crystal	system	theory	remark	reaction enthalpy at 298 K [eV]
reaction MoO2F2(g) + 3/2 Si2H6(g) → Mo(s) + SiF2(g) + 2 SiO(g) + 9/2 H2(g)	-	CCSD(T) with measured sublimation enthalpies	-	0.32
reaction MoOCl4(g) + 6 Si2Cl6(g) + H2(g) → MoSi2(s) + 10 SiCl4(g) + H2O(g)	-	CCSD(T) with measured sublimation enthalpies and rev-vdW-DF2's formation energy of the solid	-	-6.64
reaction TiCpCl3(g) + 5/2 [AlCl3]2(g) + 15/2 H2(g) → Al3Ti(s) + AlCp(g) + AlCl3(g) + 15 HCl(g)	-	CCSD(T) with measured sublimation enthalpies and rev-vdW-DF2's formation energy of the solid	-	19.53
reaction [NiCl2]2(g) + 8/7 SiH3CH3(g) → Ni2Si(s) + 1/7 SiCl4(g) + 8/7 CH3(g) + 24/7 HCl(g)	-	ωB97M(2) with measured sublimation enthalpies and rev-vdW-DF2's formation energy of the solid	the same calculation in ωB97M-V missed its lab check	-0.55
reaction 1/3 [CuCl]3(g) → Cu(s) + 1/2 Cl2(g)	-	ωB97M-V with measured sublimation enthalpies	this method missed its lab check	0.92
reaction Rh(acac)(CO)2(g) + 27/2 H2O2(g) → Rh(s) + 7 CO2(g) + 17 H2O(g)	acac: acetylacetonate	ωB97M-V with measured sublimation enthalpies	this method missed its lab check	-45.15
the reaction Nb(CH3O)5(g) + 4 SiH3Cl(g) → NbSi2(s) + 2 SiCl2(g) + 5 CO(g) + 27/2 H2(g)	-	ωB97M-V with measured sublimation enthalpies and rev-vdW-DF2's formation energy of the solid	this method missed its lab check	8.46
the reaction IrF6(g) + 6 AlCl3(g) + 3 H2(g) → Ir(s) + 6 AlCl2F(g) + 6 HCl(g)	-	ωB97M(2) with measured sublimation enthalpies	the same calculation in ωB97M-V missed its lab check	-8.51
reaction Ru(C6H6)(tmm)(g) + 10/3 HCHO(g) → Ru(s) + 5 C2H2(g) + 10/3 CO(g) + 13/3 H2(g)	tmm: trimethylenemethane	ωB97M(2) with measured sublimation enthalpies	the same calculation in ωB97M-V missed its lab check	9.58
reaction Ni(Me-amd)2(g) + SiH2I2(g) → NiSi(s) + 2 HMe-amd(g) + I2(g)	HMe-amd: N,N'-dimethylacetamidine, Me-amd: N,N'-dimethylacetamidinate	ωB97M-V with measured sublimation enthalpies and rev-vdW-DF2's formation energy of the solid	this method missed its lab check	-1.27
reaction ScCp3(g) + 3 AlH3(N(CH3)3)(g) → Al3Sc(s) + 3 CpH(g) + 3 N(CH3)3(g) + 3 H2(g)	-	ωB97M(2) with measured sublimation enthalpies and rev-vdW-DF2's formation energy of the solid	the same calculation in ωB97M-V missed its lab check	2.14
reaction WOF4(g) + 5 SiH2Cl2(g) → WSi2(s) + 2 SiF2(g) + SiO(g) + 10 HCl(g)	-	ωB97M-V with measured sublimation enthalpies and rev-vdW-DF2's formation energy of the solid	this method missed its lab check	6.83